Simulation summary

compound & space group & case & method & remark & result \\
\hline
α-cristobalite SiO2(101) with 4.9 NH2 per nm² & - & etch step (*O)3Si(NH2) + H2O(g) → (*O)3Si(OH) + NH3(g) (H2O replacing NH2), 1.63 nm² cell & r2SCAN+rVV10 & the surface is metastable, as it has a lower form & r(Si–O) (newly formed bond, product) 1.62 Å \\
ring opening of Si(OH)$_2$O(SiH$_2$O)$_2$, a cluster model of strained SiO$_2$, by H$_2$PO$_4$⁻ in aqueous solution at the Si–O bond of Si(OH)$_2$-O & - & associative pathway, 3 additional explicit waters, etchant concentration 1 mol/L & ωB97M-V/SMD//B3LYP-D4 & this method missed its lab check & reactant-complex free energy at 25 °C, referenced to the free reactants 11.9 kJ mol⁻¹; activation free energy from the separated reactants to the first transition state (Si–O bond formation) at 25 °C 36.8 kJ mol⁻¹; ΔG$_{IM}$ relative to the sum of the isolated reactants (adduct intermediate, T = 25 °C) 30.3 kJ mol⁻¹; G(TS2) − G(separated reactants) for Si–O bond breaking with H transfer at 25 °C 59.5 kJ mol⁻¹; relative free energy of the product complex (PC) at 25 °C, with the sum of the isolated reactants set to zero -4.0 kJ mol⁻¹ \\
an O vacancy with added 2 F near the interface of orthorhombic HfO2(100) on amorphous SiO2 & - & 0.3 Å into the orthorhombic HfO2 from interface 1 & hybrid DFT (HSE06) & one site in one model; not checked against measurements & binding energy (positive if bound) relative to 2 separate atoms of interstitial F 6.0 Å into the amorphous SiO2 (Fermi level at the VBM of orthorhombic HfO2) 7.89 eV; binding energy (positive if bound) relative to 2 separate atoms of interstitial F 6.0 Å into the amorphous SiO2 (Fermi level at mid-gap of orthorhombic HfO2) 4.97 eV; binding energy (positive if bound) relative to 2 separate atoms of interstitial F 6.0 Å into the amorphous SiO2 (Fermi level at the CBM of orthorhombic HfO2) -1.44 eV \\
rhombohedral indium gallium zinc oxide & No. 160 & Si atom occupying a Zn lattice site, ordered model, q = +2, n$_{def}$ = 1×10²⁰ cm⁻³, without phonon-carrier scattering & r2SCAN + T-matrix and Boltzmann transport & this method missed its lab check on dopants that give free carriers; the real, disordered material conducts heat much less well & average phonon-defect scattering rate at 1.5 THz due to the mass difference only 0.16 ns⁻¹ \\
thermal ALD of Ir on Ir(111) using Ir(CH$_2$CHCH$_2$)(CO)$_3$ and O$_2$ & - & doses: 10 Pa for 2 s then 100 Pa for 10 s, with 5 s purges & a mean-field microkinetic model on optB88-vdW//rev-vdW-DF2 (worse than guessing on published processes) & this model missed its lab check; the model has no sink for the precursor's carbon, so any that stays limits growth; unlimited, CVD-like growth from an endless supply of gas, with solid C favoured & net Ir deposition per ALD cycle at 300 °C 29 atoms/nm² \\
B-Y co-doped h-BN-like AlN (8.33% B, 8.33% Y of cation sites), constrained to be planar & - & σ = 0, single SQS configuration, Al$_{40}$B$_4$Y$_4$N$_{48}$ & r2SCAN+rVV10 & not checked against measurements & relative energy with respect to the wurtzite phase 271.7 meV per formula unit \\
monoclinic hafnium oxide & No. 14 & complex formed by a C atom occupying an O lattice site and a Sc atom occupying a Hf lattice site, charge 0, spin 1/2, on the O site with 3 Hf at a mean 2.08 Å, about C1 symmetry, nucleus: Hf with 7 O at 2.03 to 2.23 Å, 3.13 Å from the atom with the most spin & DD-PBE0 on HSE06 geometries & - & spin density integrated over the atom's Voronoi cell 0.011 electrons \\
beta-Ga2O3 & C2/m & Pd on Ga's site, octahedral Ga site, charge +1, no free-carrier scattering, averaged over directions & HSE06 (partly with r2SCAN force constants) + T-matrix and Boltzmann transport & the same calculation in r2SCAN missed its lab check on dopants that give free carriers; the defect's scattering is probably a little low & defect concentration for a 10% reduction in lattice thermal conductivity at 300 K 2.3e+20 cm^-3 \\
wurtzite gallium nitride & - & complex formed by a Fe atom occupying a Ga lattice site and a S atom occupying a N lattice site, charge 0, spin 2, about Cs symmetry, nucleus: S with 3 Ga at 2.23 to 2.24 Å and 1 Fe at 2.29 Å, part of the defect, 2.29 Å from the atom with the most spin & hybrid DFT (HSE06) & the isotropic part lacks core polarization & smallest-magnitude principal value of the ³³S hyperfine tensor 10.5 MHz; intermediate-magnitude principal value of the ³³S hyperfine tensor 10.7 MHz; largest-magnitude principal value of the ³³S hyperfine tensor 13.8 MHz \\
hexagonal niobium diboride & No. 191 & fluorine trapped by the boron vacancy, 1 B in the F coordination shell, counting B vacancy formation relative to pure B, F supplied by HF with loss of H$_2$ & DFT (r2SCAN) & not checked against measurements; the real crystal is probably full of vacancies, unlike this ideal one & solution energy without ZPE correction 4.07 eV; E$_{sol}$ (with ZPE) 4.02 eV \\
SiH$_4$/RhSi(011) (MnP-type, b < a < c setting, Si-terminated) with 12.6 Si/nm² preadsorbed & - & periodic surface cell of 1.58 square nanometres & rev-vdW-DF2 & this method missed its lab check on clean surfaces; the search may have missed a lower arrangement of the layer; it binds differently on the clean surface & adsorption energy penalty vs. the clean surface (positive = weaker binding) 0.15 eV \\
elementary step Ru(dmbd)(CO)$_3$* → Ru(CO)$_3$* + dmbd* on CO-precovered Ru(0001) (3.8 CO/nm²) & - & 1.59 nm² cell, dmbd: 2,3-dimethylbutadiene & harmonic transition-state theory on RPBE//rev-vdW-DF2 & a ligand is bound by another atom than usual; an adsorbed state may be short-lived; the barrier may be far too high, as the top wasn't joined to the reactant; no saddle, as the path falls straight to the products; may be too fast, as any rise to the separated fragments isn't counted & log10 k$_{fwd}$ (s⁻¹) at 200 °C 5.3; log10 k$_{fwd}$ (s⁻¹) at 300 °C 6.8; log10 k$_{fwd}$ (s⁻¹) at 400 °C 7.8 \\